* BaZrO2Se (P4/mmm), at 2.5 GPa: PBEsol (remark: without LO-TO splitting) highest zone-center phonon 350 cm-1
* cubic RuCu$_{3}$ (Fm$\bar{3}$m): PBE (remark: without LO-TO splitting) highest zone-center phonon 218 cm-1